Relaxed structures from a DFT study of Sn substituting for Cu at the coincidence interface of Al-terminated θ-CuAl2(001) with TiN(001)

They can include metastable forms and reference structures, such as a clean host or a free molecule. Learned potentials proposed many of the starting structures, and made any amorphous part.

A slab (Al48Cu23N32SnTi32), relaxed in r2SCAN with the first 28 atoms held:
136
Lattice="6.0007 6.0007 0 -6.0007 6.0007 0 0 0 34.26" pbc="T T F"
N 0.001 3.001 12.831
N -2.999 6.002 12.831
N 3.002 6.001 12.831
N 0.001 9.002 12.831
N 0.001 0.001 12.852
Ti 1.492 1.51 12.868
N -2.999 3.001 12.852
N 3.002 3.001 12.852
Ti -4.491 4.51 12.868
Ti -1.49 4.492 12.868
Ti 1.51 4.51 12.868
N 0.001 6.001 12.852
Ti -1.508 7.493 12.868
Ti 1.492 7.511 12.868
Ti 4.493 7.492 12.868
Ti -1.49 10.493 12.868
Cu 0.001 0.001 14.768
Cu -2.999 3.001 14.768
Cu 3.002 3.001 14.768
Cu 0.001 6.001 14.768
Al 0.996 2.006 15.966
Al -0.994 3.996 15.966
Al -3.994 5.006 15.966
Al 2.007 5.006 15.966
Al -2.004 6.997 15.966
Al 3.997 6.996 15.966
Al 0.996 8.007 15.966
Al -0.994 9.997 15.966
Sn 1.502 4.502 4.435
N -1.499 1.501 6.484
N -4.499 4.501 6.497
N -1.522 4.501 6.531
N -4.5 7.479 6.531
N -1.499 7.501 6.483
N 1.502 7.524 6.531
N -1.475 10.503 6.53
Ti -0.044 2.959 6.587
N 1.502 4.501 6.605
Ti -0.046 6.046 6.585
Ti 3.048 6.045 6.587
Ti -2.953 8.957 6.585
Ti -3.018 3.019 6.661
Ti -5.981 5.983 6.66
Ti -3.016 5.985 6.66
Ti 0.019 9.019 6.66
N 0.002 0.001 8.645
N -2.999 3.001 8.646
N 0.003 3.002 8.611
N 2.999 3.003 8.62
Ti 1.502 4.502 8.601
N -2.999 6.002 8.634
N 0.003 6 8.621
N 3 6 8.611
N 0.001 9.002 8.633
Ti -1.499 1.5 8.681
Ti 1.5 1.539 8.663
Ti -4.498 4.502 8.679
Ti -1.462 4.499 8.663
Ti 4.465 4.502 8.663
Ti -1.5 7.501 8.678
Ti 1.503 7.464 8.663
Ti -3.006 5.994 10.745
Ti 0.009 9.01 10.745
N 1.5 1.502 10.803
Ti -3.009 3.011 10.752
Ti -0.01 2.99 10.754
N -4.498 4.503 10.809
N -1.498 4.5 10.804
N 1.503 4.503 10.789
Ti -5.99 5.992 10.753
Ti -0.011 6.013 10.765
Ti 3.013 6.012 10.754
N -1.5 7.5 10.803
N 1.5 7.504 10.804
N 4.5 7.5 10.802
Ti -2.987 8.99 10.765
N -1.497 10.501 10.803
Cu -2.999 3 17.178
Cu -5.999 6 17.174
Cu 0.001 6.001 17.174
Cu -2.998 9 17.17
Al 0.953 3.952 18.348
Al 3.957 5.044 18.347
Al -3.953 6.955 18.346
Al -0.949 8.047 18.348
Al -0.953 2.045 18.36
Al -2.045 5.041 18.36
Al 2.049 6.958 18.358
Al 0.958 9.954 18.36
Cu -2.998 2.998 19.583
Cu -5.998 5.999 19.567
Cu 0.002 5.999 19.568
Cu -2.998 8.999 19.558
Al 0.964 2.036 20.734
Al 2.041 5.034 20.731
Al -2.036 6.961 20.73
Al -0.958 9.96 20.733
Al -0.961 3.959 20.753
Al -3.958 5.032 20.753
Al 3.964 6.963 20.751
Al 0.967 8.037 20.754
Cu -5.998 5.997 21.949
Cu 0.003 5.997 21.95
Cu -2.997 8.997 21.937
Cu -2.997 2.996 21.991
Al 0.96 3.948 23.132
Al 3.955 5.041 23.132
Al -3.948 6.952 23.131
Al -0.953 8.045 23.132
Al -0.964 2.039 23.17
Al -2.039 5.026 23.17
Al 2.045 6.966 23.17
Al 0.972 9.954 23.171
Cu -5.997 5.996 24.339
Cu 0.004 5.996 24.341
Cu -2.997 2.996 24.423
Cu -2.997 8.996 24.361
Al 0.942 2.075 25.413
Al 2.087 5.058 25.409
Al -2.08 6.934 25.409
Al -0.934 9.917 25.412
Al -0.959 3.989 25.564
Al -3.987 5.034 25.558
Al 3.994 6.957 25.557
Al 0.966 8.003 25.564
Cu 0.004 5.996 26.827
Cu 0.003 11.996 26.824
Cu -2.996 2.995 26.948
Al -0.742 2.171 27.729
Al 1.222 3.947 27.704
Al 3.962 4.768 27.711
Al -2.179 5.257 27.728
Al 2.188 6.735 27.728
Al -3.956 7.222 27.712
Al -1.215 8.044 27.705
Al 0.749 9.82 27.728
